Task: estimate the r2SCAN+rVV10 result for the reaction O-SnMe3* + H2O → O-SnMe2(OH)* + CH4 (co-reactant's ligand exchange; following O-H* + SnMe4 → O-SnMe3* + CH4; the grafted Sn is bonded to one O of the surface) on OH-terminated α-cristobalite SiO2(101) with 4.9 OH nm⁻² as single silanols (1.63 nm² cell) (remark: this method missed its lab check on barriers).
Answer: E_act (adsorbed reactants → TS) 1.55 eV, energy of the transition state with respect to the infinitely separated reactants 0.76 eV and back-reaction barrier from the surface-bound products 1.81 eV